Calculated properties

TaTiW<sub>8</sub> [P-1, No. 2]; LDA (VWN) (remark: doubtful: it includes the strain energy of another functional's geometry); energy of mixing from TiW4 and TaW4 in the C2/m structure: -4.428 meV/atom